Computed values

Q: What does r²SCAN give for Rb2LaBiTe2S2 (P2/m) (remark: doubtful: the cell and its end members may not have kept one structure)?
A: The energy of mixing from Rb2LaBiTe4 and Rb2LaBiS4 in the P2/m structure is 40.81 meV/atom.